Computed values

compound & space group & case & method & remark & result \\
\hline
MgSnO2 & Pmm2 & Ge_Sn defect (site 1 of 2), 1 in 6 & SCAN+rVV10 & doubtful: the cell isn't fully relaxed & computed widest band gap in the vicinity of the Fermi level 1.576 eV; computed energy gap between occupied and unoccupied states 1.576 eV \\
Mg2GaGe & P21/m & (010) surface, 6.0 Å film & SOGGA & - & DOS near EF (about ±0.2 eV) 0.322 states/eV per atom \\
Ti3AlC2 & P63/mmc & Sn substituting for Ti (3-fold site), 1 in 24 & HSE06 & - & DOS near EF (about ±0.4 eV) 0.223 states/eV per atom \\
Ba2CuO3 & Immm & Ge_Cu defect, 1 in 5 & PBEsol & - & substitutional energy -1.01 eV \\
Nb4CoIr3Pb4 & P-43m & - & PBEsol & - & electron band mass 0.25 m_0 \\
Mg2Hg3SSe4 & Cm & - & TASK & - & median of the optical transition energies 4.895 eV \\
NaIn2GaF6 & Fm-3m & neutral Li_i defect, 40-atom cell, from the pure elements & HSE06 & doubtful: it includes the strain energy of another functional's geometry & ΔEf 0.79 eV \\
Rb4RhO4 & C2/m & - & SCAN & - & largest on-site spin moment 1.627 Bohr magnetons; median of the optical transition energies 5.905 eV \\